Computed values

1. AlCuHf (P4/nmm): PBEsol electron-phonon resistivity at 300 K 29.4 μΩ cm
2. InCuSSe (I212121): PBEsol (remark: without LO-TO splitting) highest-frequency Γ mode without LO–TO splitting 298 cm⁻¹
3. In2Mg3 (P-3m1): r2SCAN mass per unit volume 3.995 g/cm^3, mean nearest-neighbour (NN) spacing 2.969 Å, unit-cell parameter a 4.833 Å, unit-cell edge length c 6.217 Å, average distance from the In site to its 11 nearest neighbors 3.176 Å
4. Ni5Ta (C2/m): r2SCAN atomic volume 11.5 Å3/atom